DFT results

Within PBE+D3(BJ), a two-dimensional (2D) nanosheet of Sb2Te3 is found to have an ionization energy of 4.89 eV.
Within HSE06@PBE, a two-dimensional (2D) nanosheet of ordered SnS1.5Se0.5 (biaxial in-plane strain ε = +2%) (remark: doubtful) is found to have an ionization energy of 6.89 eV.
A sheet of MoS2 (-1.2% biaxial strain in its plane) was studied in DFT-PBEsol, where its ionization energy equals 5.88 eV.
A two-dimensional (2D) nanosheet of As2Te3 was studied in DFT-r2SCAN, where its ionization energy equals 4.93 eV.
A sheet of HfPtS2Se2 (+1.6% biaxial strain in its plane) was studied in SCAN (remark: doubtful), where its ionization energy equals 6.11 eV.
A two-dimensional (2D) nanosheet of BAs was studied in HSE06@PBE, where its ionization energy equals 5.11 eV.
Within HSE06@PBE, a two-dimensional (2D) nanosheet of InSbS3 (remark: doubtful) is found to have an ionization energy of 5.96 eV.
Within DFT-PBEsol, a two-dimensional (2D) nanosheet of ZrSnN2Cl2 (biaxial in-plane strain ε = +1%) is found to have an ionization energy of 7.04 eV.